Calculated properties

Task: estimate the AFQMC on cohesion (against r2SCAN+rVV10) result for CsBrO4 (I41/amd).
Answer: correction by AFQMC to the cohesive energy -0.11 eV per atom

Task: estimate the r2SCAN result for bilayer Ruddlesden-Popper Mo₂Sr₃O₇.
Answer: net magnetic moment 0.0 μB per atom

Q: What does r2SCAN give for monoclinic Sb₂AsSe₂ (#12)?
A: The shear modulus is 16 GPa and the Young's modulus is 39 GPa.

Task: estimate the HSE06 result for monoclinic KSbO₂ (#15).
Answer: theoretical least direct gap 2.93 eV